Calculated properties

* strontium titanium trioxide [R3m], ε_biax = +2.25% in the (112̄0) plane, all other strains zero: PET-OMat-S+D3(BJ) (machine-learned potential) energy relative to the unstrained cell 11.56 meV/atom, mean in-plane stress, positive in tension 6.349 GPa
* rhombohedral tungsten(IV) sulfide: r²SCAN (remark: doubtful: it includes the strain energy of another functional's geometry) formation energy -0.93 eV/atom; vs experiment: WS2 (C7, P63/mmc): formation enthalpy -259.4 kJ/mol (298.15 K)